DFT results

a free-standing (100) film of 4 cation layers cut from non-polar orthorhombic (Pbcn) ZrO2, indexed on a 5.0 × 5.6 × 5.2 Å cell, bare by r2SCAN+rVV10 (remark: not checked against measurements; the Pbcn crystal isn't quite a minimum; the film left that phase as it relaxed, and what it became depends on the search) => effective coordination number (ECN) in cation layer 1 from the surface, top and bottom averaged 4.8, effective coordination number (ECN) in cation layer 2 from the surface, top and bottom averaged 6.3
a free-standing (-101) film of 8 cation layers cut from monoclinic (P21/c) Hf0.5Zr0.5O2, Hf and Zr in alternate planes, with 3 × (O replaced by NH) on each face per 35 Å² cell by r2SCAN+rVV10 (remark: not checked against measurements) => effective coordination number (ECN) in cation layer 1 from the surface, top and bottom averaged 5.8, effective coordination number (ECN) in cation layer 2 from the surface, top and bottom averaged 6.7, effective coordination number (ECN) in cation layer 3 from the surface, top and bottom averaged 6.8, effective coordination number (ECN) in cation layer 4 from the surface, top and bottom averaged 6.7
a free-standing (100) film of 6 cation layers cut from monoclinic (P21/c) HfO2, with 1 × (O replaced by NH) on each face per 27 Å² cell by r2SCAN+rVV10 (remark: not checked against measurements) => effective coordination number (ECN) in cation layer 1 from the surface, top and bottom averaged 5.6, effective coordination number (ECN) in cation layer 2 from the surface, top and bottom averaged 6.5, effective coordination number (ECN) in cation layer 3 from the surface, top and bottom averaged 6.8